{"formula": "Li2(BF4)F", "sg": "No. 2", "xc": "r²SCAN", "density [g/cm³]": 2.39, "energy above competing phases [meV/atom]": 47, "cohesive energy [eV/atom]": 4.84}